Computed values

| crystal | space group | case | theory | remark | theoretical VBM–CBM gap [eV] | observed |
|---|---|---|---|---|---|---|
| 4H-Si | - | - | DFT-r2SCAN | - | 0.77 | Si (phase not stated): band gap 1.1 eV (indirect, bulk) |
| C5H16N2O10P2 | P-1 | at 0.5 GPa | DFT (LDA) | - | 4.34 | - |
| Ga2Al4P3As3 | Pm | -1.5% biaxial strain in the (001) plane | HSE06@PBE | - | 1.80 | - |
| CrTi2ZrN4 | R3m | - | DFT-PBEsol | - | 0.00 | - |
| Nb2Co3Si | P63/mmc | - | HSE12s | - | 0.00 | - |
| Au5Zn4Ge | P4/mmm | at 4 GPa | DFT (LDA) | - | 0.00 | - |
| Ba₅SnS₆ | C2/m | +3% (100) biaxial strain | DFT-HSE06 | - | 2.73 | - |
| LaVSe₄ | I4₁/a | - | evGW@r²SCAN | - | 1.87 | - |
| Zn2GaGe | Pmma | - | DFT-r2SCAN | doubtful: it relaxed to a cell whose proportions differ from the given one's by over 8% | 0.00 | - |
| Zr₃MoRu₂Si₃ | Amm2 | - | DFT-r2SCAN | - | 0.00 | - |
| ZrO₂ | Pca2₁ | -3% (010) biaxial strain | DFT-PBEsol | - | 3.93 | unstrained ZrO2 (phase not stated): band gap 5.6 eV (nominal reported gap) |
| Sb2S3 | P21/m | - | DFT (LDA) | - | 0.95 | Sb2S3 (Pnma): band gap 1.78 eV (298 K, direct) |
| Cs₄Tl₄Te₄SeS | P-1 | -2.25% (001) biaxial strain | DFT-PBEsol | - | 0.00 | - |
| In₃Te₄ | R-3m | +1.6% uniaxial strain parallel to [1-100] | rVV10 | - | 0.00 | - |
| Bi2Si3Se9 | P63/m | - | HSE06+D3 | - | 2.16 | - |
| anhydrous copper nitroprusside (FeCuC₅N₆O) | - | -0.8% (110) biaxial strain | DFT-PBEsol | - | 0.92 | - |
| Ti₂FePdAs₂ | I-42d | pressure: 2.5 GPa | DD-r²SCANH | - | 1.21 | - |
| In6GaP7 | R3 | - | DFT-HSE06 | - | 1.55 | - |
| Rh₃NiAl₆ | Amm2 | pressure: 4 GPa | BEEF-vdW | - | 0.00 | - |
| Hf₃Te₂ | I4/mmm | +2.25% uniaxial strain parallel to [100] | HSE06+D3(BJ) | - | 0.00 | - |
| MgPt4PdSb | P4/mmm | +1.5% biaxial strain in the (001) plane | v2-sregTM | - | 0.00 | - |
| RuPdP | F-43m | - | DFT (LDA) | - | 0.00 | - |
| K₃Ag₂AuAs₂ | C2/m | +2.4% (001) biaxial strain | DFT-HSE06 | - | 1.71 | - |
| Ga₅As₂Bi₃ | I-4m2 | with the lattice vectors of Ga₅As₂Sb₃ | DFT-r2SCAN | - | 0.00 | - |